DFT results

Mo(OH)F4(a) → MoF4(a) + OH(a) on the molybdenum (110) surface by harmonic transition-state theory on r2SCAN+rVV10//rev-vdW-DF2 (remark: the same calculation in rev-vdW-DF2 missed its lab check on barriers) -> log10 k_fwd (s⁻¹) at 200 °C 11.9, log10 k_fwd (s⁻¹) at 300 °C 12.1, log10 k_fwd (s⁻¹) at 400 °C 12.3, log10 of the reverse rate constant in s⁻¹ at 300 °C, per site at unit coverages 6.5
amorphous SiO2 with 4.1 OH per nm², reaction [C2H3O2]* + Hf(OtBu)4 → OtBu* + [C2H3O2]Hf(OtBu)3 (Hf(OtBu)4 = tetrakis(tert-butoxo)hafnium) at a full inhibitor layer of acetic acid (bound by AcOH + OH* → C2H3O2* + H2O; 3.4 per nm²), less one molecule per cell,, 1.45 nm² cell, gas at 10 Pa by transition-state theory on HSE06-D3(BJ)//r2SCAN+rVV10 (remark: not checked against measurements; one patch of a glass that a learned potential made; the slab has a lower form; with estimated vibrations) -> log₁₀ of the net reaction rate per surface site (s⁻¹) at 150 °C, side reactions ignored -8.2, log₁₀ of the net reaction rate per surface site (s⁻¹) at 250 °C, side reactions ignored -7.9, log₁₀ of the net reaction rate per surface site (s⁻¹) at 350 °C, side reactions ignored -7.6
a single Rh adatom at an A step (with a square microfacet), with Ge in every second site of its edge, of Rh(111) by transition-state theory on PBEsol (remark: the same calculation in r2SCAN+rVV10 missed its lab check on barriers; the adatom is metastable, as it's lower once it enters or rearranges the surface; the added element's arrangement is assumed; only a scale, as the barrier is under 3 kT) -> on-terrace surface-diffusion hopping rate per path at 400 °C 1.4e+11 s⁻¹
dissociative electron attachment to gas-phase MoO2(OH) producing MoO2⁻ and OH by ωB97M-V//ωB97X-D3(BJ) (remark: not checked against measurements) -> reaction threshold energy from thermochemistry at 0 K 2.77 eV
(11-22) twin boundary in WC-type MoP by r²SCAN (remark: not checked against measurements) -> W_sep referenced to bulk-cut surfaces after relaxation 3.21 J/m2, single-crystal cleavage work parallel to the boundary planes 4.33 J/m2
Si (space group Fd-3m, no. 227), (111) cleavage through a layer of substitutional Be on Si sites, 1.95 Be per nm² or 1 per 4 primitive cells of the plane, neutral cell, cut between atomic planes 2.36 Å apart, with Be on the relaxed surface after cleaving by r²SCAN (remark: may depend on the slab's thickness; may be a surface state) -> ionization energy from the highest occupied level of the Be-containing surface 5.00 eV
[PtCl(OH)4(H2O)]⁻(aq), octahedral, singlet by ωB97M-V/SMD//B3LYP-D4 with no outer waters -> Pt–Cl Wiberg bond index 0.44, lowest Wiberg index between platinum and a hydroxo ligand 0.46, maximum Pt–OH Wiberg bond index 0.61, Wiberg bond order between Pt and coordinated water 0.27
gas-phase dissociation InMe(O2CH) → InMe + O2CH by r2SCAN-D4//ωB97X-D3(BJ) (remark: not checked against measurements) -> energy required to break the bond at T = 0 K 2.94 eV
amorphous mixed oxide of indium, gallium and zinc in the atomic proportions 1:1:2, Zn atom (bonded to 4 O at 1.92 to 2.15 Å), defect-free, quenched sample 5 by LAK on r2SCAN geometries (remark: such values missed their lab check; a learned potential made the glass) -> ⁶⁷Zn NQCC (C_Q) -23.2 MHz
monoclinic HfO2 (space group P21/c), interstitial Mo, net spin 0 μB at charge 0 and 1 μB at charge -1, in a metastable form at charge 0 by r²SCAN (remark: a lower electronic state was found; such energies were too low in their lab check) -> vertical photoionisation energy for electron release from charge state -1 1.63 eV
amorphous Al2O3 with 7.2 OH/nm², MoF6 adsorbed on a full inhibitor layer of acetic acid (bound by AcOH + OH* → C2H3O2* + H2O; 5.4 per nm²), 1.11 nm² cell by rev-vdW-DF2//r2SCAN+rVV10 (remark: not checked against measurements; one patch of a glass that a learned potential made; the reference layer relaxed to a lower form; the slab has a lower form) -> molecular E_ads, negative for exothermic adsorption -0.25 eV
LaPdSn (space group Pnma, no. 62), r2SCAN structure, axes b < a < c by r2SCAN+SOC + Boltzmann transport with a constant relaxation time (remark: the same calculation in r2SCAN missed its lab check on Hall coefficients for a constant mean free path) -> ordinary low-field Hall coefficient RH for B ∥ a at 295 K (negative for electrons) 4.65 ×10⁻¹⁰ m³/C, normal Hall coefficient at 295 K (low field along b, negative for n-type conduction) -0.630 ×10⁻¹⁰ m³/C, low-field ordinary Hall coefficient RH at 295 K for B ∥ c 6.80 ×10⁻¹⁰ m³/C, orientation-averaged normal Hall coefficient at 295 K (low field, negative for n-type conduction) 3.60 ×10⁻¹⁰ m³/C
fluorinated MgO (111) facet (13.1 bridging F/nm² before exchange) that has lost 4.4 O/nm² and gained 2 F for every O lost, reaction O(surface) + F2(g) → 2 F(surface) + 1/2 O2(g), 0.92 nm² cell by RPBE//r2SCAN+rVV10 (remark: not checked against measurements; a rebuilt layer, which a real surface needn't reach) -> average ΔE of reaction over the coverage range from zero to the present coverage -4.69 eV
gaseous CuCp(NCMe), name: (acetonitrile)(cyclopentadienyl)copper by ωB97M-V//ωB97X-D3(BJ) -> energy change on structural relaxation of the cation after vertical ionization -0.09 eV
adsorbed SiH2Cl2 on the clean (001) surface of C54-TiSi2, coverage 0.64 per nm², intact by optB88-vdW (remark: not checked against measurements; the thin slab distorts; the surface is metastable, as it has a lower form; at best metastable, as a reacted form is lower in r2SCAN+rVV10) -> binding energy to the surface (negative if bound) -1.18 eV
amorphous Si2N2O with 1.7 NH2, 3.4 OH and 3.4 NH per nm², reaction N-H* + PH3 → N-PH2* + H2, 1.18 nm² cell, gas at 10 Pa by transition-state theory on ωB97M-V//r2SCAN+rVV10 (remark: r2SCAN+rVV10 missed its lab check on sticking probabilities; its edge-sharing tetrahedra may be unusually reactive; one patch of a glass that a learned potential made; the slab has a lower form) -> log₁₀ of the net reaction rate per surface site (s⁻¹) at 150 °C, side reactions ignored -25.9, log₁₀ of the net reaction rate per surface site (s⁻¹) at 250 °C, side reactions ignored -21.0, log₁₀ of the net reaction rate per surface site (s⁻¹) at 350 °C, side reactions ignored -17.6, log₁₀ of the net reaction rate per surface site (s⁻¹) at 450 °C, side reactions ignored -15.1
sphalerite ZnSe, H(i), in its lowest form at each charge by DD-r2SCAN (remark: not checked against measurements) -> relaxation volume (charge state +1, electron reservoir at the VBM) 15.3 Å3, relaxation volume at charge +1, Fermi level at the bottom of the conduction band 26.5 Å3, strain derivative of the defect formation energy, dE_f/dε, for biaxial tension in the (001) plane, q = +1, EF at the VBM -53 meV/%, strain derivative of the defect formation energy for uniaxial stress along [110] (tensile strain positive), charge state +1, EF at the VBM, minimum over defect orientations -35 meV/%, formation energy change per unit tensile strain under [110] uniaxial stress, highest value over orientations, q = +1, EF at the valence band maximum -18 meV/%
gas-phase reaction BMe(NH2)2 → BMe(NH2) + NH2 by a collision-limit estimate on PBE0-D3(BJ) (remark: not checked against measurements) -> upper bound on log10(k∞/s⁻¹) at 200 °C -38.3, upper bound on log10(k∞/s⁻¹) at 300 °C -28.3, upper bound on log10(k∞/s⁻¹) at 400 °C -21.3
an antiparallel bilayer of WS2 on MoS2 sliding from AbA BaB to AbA CbC stacking, sites lettered from the bottom, anions in capitals, strained to a common lattice by optB86b-vdW (remark: not checked against measurements; sensitive to the choice of valence shells) -> interlayer Eb (AbA BaB) 25.12 meV Å⁻², barrier to interlayer sliding (initial stacking AbA BaB) 21.91 meV per unit cell, area-normalized sliding barrier from the AbA BaB state 2.526 meV Å⁻², sliding barrier height (initial stacking AbA CbC) 5.24 meV per unit cell, maximum interlayer shear stress for sliding out of AbA BaB stacking 570 MPa
neutral Na atom interacting with a neutral Mn atom in vacuum, lowest electronic state found, relative to the separate atoms by scalar-relativistic CCSD(T) (remark: not checked against measurements) -> potential energy of interaction with the atoms 1 Å apart 56.34 eV, potential energy of interaction with the atoms 1.1 Å apart 37.14 eV, potential energy of interaction with the atoms 1.2 Å apart 24.74 eV, potential energy of interaction with the atoms 1.3 Å apart 16.82 eV, potential energy of interaction with the atoms 1.4 Å apart 11.68 eV, potential energy of interaction with the atoms 1.5 Å apart 8.689 eV
reaction AsH2Cl(g) → AsH2(g) + Cl(g) by CCSD(T)//ωB97X-D3(BJ) (remark: not checked against measurements) -> energy required to break the bond at T = 0 K 3.07 eV
substitutional Si (Ni site) at the (110) twin boundary of NiSi in the MnP structure, 2.94 solute atoms per nm² by PBEsol + Landauer transport (remark: the same calculation in r2SCAN missed its lab check on pure metals' clean boundaries; may not be converged) -> additional specific resistance due to the solute 0.12 fΩ m², specific resistance (resistance × area) 1.27 fΩ m², average electron reflection coefficient 43.9 %, Landauer conductance per unit area 0.3454 ×10¹⁵ S/m²
Ni(iPr-amd)2 adsorbed on Al/Ni-terminated NiAl(110) precovered with 2.4 CH3 per nm², 1.64 nm² cell, iPr-amd: N,N'-diisopropylacetamidinate by optB88-vdW//rev-vdW-DF2 (remark: the same calculation in rev-vdW-DF2 missed its lab check on clean surfaces; it binds differently on the clean surface) -> ΔΔE_ads vs. clean surface (positive = weaker binding) 0.48 eV
Mo(NH3)Br4(ad) → Mo(HBr)(NH2)Br3(ad) step on the Mo/N termination of β-Mo2N(001) by optB88-vdW//rev-vdW-DF2 (remark: this method puts whole depositions too far uphill) -> ΔE_rxn (species adsorbed separately) 1.23 eV